DFT results

## LaRhGa (space group P4/nmm)
PBEsol results
density of states within about 0.4 eV of the Fermi level: 0.701 states/eV per atom

## Ca2PtAu (space group P4/mmm)
r2SCAN+SOC results
density of states within about 0.4 eV of the Fermi level: 0.436 states/eV per atom

## NiPd3Pt4Bi8 (space group P-3m1)
PBEsol results
density of states within about 0.4 eV of the Fermi level: 0.497 states/eV per atom
energy of mixing from NiPtBi2 and PdPtBi2 in the P-3m1 structure: 6.688 meV/atom

## L12 TiAl3 (space group Pm-3m), Fe dopant on a Ti site, sublattice concentration 1/8
HISS results
density of states within about 0.4 eV of the Fermi level: 0.365 states/eV per atom
spin polarisation near the Fermi level: -7.11 %
net spin moment of the cell: 5.688 μB
largest spin moment on one atom: 3.063 μB

## delta′-Ti2N (space group I4_1/amd)
HISS results
density of states within about 0.4 eV of the Fermi level: 0.288 states/eV per atom

## Zr2Al3 (space group Fdd2)
r2SCAN results
density of states within about 0.4 eV of the Fermi level: 0.528 states/eV per atom

## Pd4In3Al (space group R3), Cd substituting for In, 1 in 12
HISS results
density of states within about 0.4 eV of the Fermi level: 0.275 states/eV per atom

## Mg7Y3Ru (space group P6_3/mmc), La dopant on an Y site, sublattice concentration 1/12
r2SCAN+SOC results
density of states within about 0.4 eV of the Fermi level: 0.612 states/eV per atom